First-principles data

Task: estimate the DFT (r2SCAN) result for B on O's site in ZrSiO4 (space group I41/amd).
Answer: distance from the B atom to its nearest neighbour, O (charge +5) 1.47 Å, displacement of the B atom from the lattice site (charge +5) 1.87 Å, distance from the B atom to its nearest neighbour, O (charge +2) 1.49 Å, displacement of the B atom from the lattice site (charge +2) 1.47 Å, distance from the B atom to its nearest neighbour, O (charge +1) 1.57 Å and displacement of the B atom from the lattice site (charge +1) 1.29 Å

Q: What does DFT (r2SCAN) give for O-site B in B-Ta2O5 (8f position, CN = 2 (Ta), average neighbour distance 1.92 Å)?
A: The distance from the B atom to its nearest neighbour, O (charge +5) is 1.41 Å, the displacement of the B atom from the lattice site (charge +5) is 2.24 Å, the distance from the B atom to its nearest neighbour, O (charge +3) is 1.37 Å, the displacement of the B atom from the lattice site (charge +3) is 1.66 Å, the distance from the B atom to its nearest neighbour, O (charge 0) is 1.37 Å and the displacement of the B atom from the lattice site (charge 0) is 1.23 Å.